{"formula": "AuInI4", "sg": "P21/m", "case": "(011) surface plane", "xc": "r2SCAN+rVV10", "γ_surf [J m⁻²]": 0.13}
{"formula": "Cu4ZrSe4", "sg": "P2/m", "case": "(100) surface", "xc": "r2SCAN meta-GGA", "γ_surf [J m⁻²]": 0.12}
{"formula": "Cs2CoF6", "sg": "Fm-3m", "case": "(111) surface plane, nonmagnetic calculation", "xc": "r2SCAN meta-GGA", "γ_surf [J m⁻²]": 0.13}
{"formula": "chalcopyrite CdSnP2", "sg": "I-42d", "case": "(116) surface plane", "xc": "r2SCAN meta-GGA", "γ_surf [J m⁻²]": 0.74}